Q: What does LDA give for orthorhombic Nb8C5N in No. 65?
A: The ΔH_f is -0.7 eV per atom.

Task: estimate the SevenNet-0+D3(BJ) (machine-learned potential) result for monoclinic NaH4PO5 in No. 11.
Answer: ΔH_f -1.7 eV per atom
When NaH4PO5 (Pna21) is measured, the formation enthalpy is -438.1 kcal/mol (298 K).

Q: What does PET-OMAD-S (machine-learned potential) give for the point defect Cu_i× in monoclinic SnSi2 in No. 12 (36-atom supercell, Sn-rich conditions)?
A: The formation energy is 1.2 eV.

Q: What does PBEsol give for the point defect Zn_Mg× (site 2 of 2) in trigonal MgCdZnO3 in No. 156 (calculated in a cell of 36 atoms)?
A: The theoretical E_gap (HOMO-LUMO) is 0.185 eV.

Task: estimate the r²SCAN result for cubic yttrium dodecaboride (YB12) in No. 225 (remark: doubtful).
Answer: DOS within ~0.4 eV of E_F 0.072 states/eV per atom

Q: What does PBE+D3 give for a 2D sheet of Mg2Sb2Se5S (remark: doubtful)?
A: The CBM depth below vacuum is 4.9 eV.

Q: What does PBE give for the point defect Cu_i× in hexagonal Zr5CuSn3 in No. 193 (calculated in a cell of 36 atoms)?
A: The maximum host-atom displacement is 1.073 Å.

Q: What does MACE-MPA-0 (machine-learned potential) give for Zr2SnSiO8 in P-1?
A: The cell volume per atom is 12 Å³ per atom.

Task: estimate the PBE+U result for the (110) surface of tetragonal chromium tantalate (CrTaO4) in No. 109 (film 9.3 angstroms in thickness).
Answer: total magnetic moment per atom 0.5 μ_B/atom

Task: estimate the PBEsol result for the (010) surface of orthorhombic Zr2PtNi in No. 38 (film 5.1 angstroms in thickness).
Answer: work function Φ 3.9 eV

Q: What does PBEsol give for the (11-20) surface of trigonal In2GaP2Sb in No. 156 (film 8.5 angstroms in thickness)?
A: The CBM depth below vacuum is 3.9 eV.

Q: What does rev-vdW-DF2 give for the point defect V_Zr× (site 1 of 2) in rhombohedral ordered Hf0.2Zr0.8N in No. 166 (30 atoms per supercell, pure elements as reference) (remark: doubtful: it includes the strain energy of another functional's geometry)?
A: The formation energy is 3.7 eV.

Q: What does PBE+D3(BJ) give for a sheet of CdI2-type MgI2 in P-3m1 (2 layers)?
A: The CBM depth below vacuum is 2.7 eV.

Task: estimate the MS2 result for a 2D sheet of tungsten telluride (WTe2) (biaxial strain ε_∥ = +2%).
Answer: CBM depth below vacuum 3.9 eV

Task: estimate the r²SCAN+D4 result for the (110) surface of cadmium telluride (CdTe) (film 13.9 angstroms in thickness) (remark: doubtful: it includes the strain energy of another functional's geometry).
Answer: E_surf 0.3 J m-2

Task: estimate the MACE-MPA-0 (machine-learned potential) result for zinc-blende Si0.5Ge0.5.
Answer: cell volume per atom 22 Å³ per atom

Q: What does r²SCAN+D3(BJ) give for LaOI in P4/nmm?
A: The ΔH_f is -3.3 eV per atom.

Q: What does PBEsol give for the (001) surface of titanium mononitride (TiN) (film 18.9 angstroms in thickness)?
A: The mean NN distance is 2.068 Å, the z_max − z_min of the slab's atomic positions is 16.93 Å and the shortest interatomic distance is 1.967 Å.

Q: What does r²SCAN+rVV10 give for the point defect Sn_Ge× (site 1 of 4) in monoclinic SnGe4SeTe4 in No. 8 (calculated in a cell of 30 atoms)?
A: The theoretical max. energy gap near E_F is 0.619 eV and the theoretical E_gap (HOMO-LUMO) is 0.619 eV.

Task: estimate the PBE result for CsRbSn4Cl5Br5 in P1 (remark: doubtful).
Answer: harmonic mean of the directional hole effective masses 3.037 m₀

Q: What does BLYP give for the point defect V_O× (next to 1 Cu and 3 In) in rhombohedral CuInAlO4 in No. 160 (28 atoms per supercell, pure elements as reference) (remark: doubtful: it includes the strain energy of another functional's geometry)?
A: The formation energy is 2.8 eV.

Task: estimate the WC result for a (10-10) slab of strontium (Sr) (around 11 Å in thickness) (remark: doubtful: the average over energy may be far from the value at the Fermi level itself, and can even change the other way).
Answer: DOS within ~0.2 eV of E_F 1.495 states/eV per atom

Task: estimate the HSE06@PBE result for the (010) surface of orthorhombic Cd3SeTe2 in No. 44 (film 13.8 angstroms in thickness).
Answer: IP 5.8 eV

Q: What does LDA give for the (11-20) surface of rhombohedral Ca2PI in No. 166 (film 17.2 angstroms in thickness) (remark: doubtful: it includes the strain energy of another functional's geometry)?
A: The E_surf is 0.8 J m-2.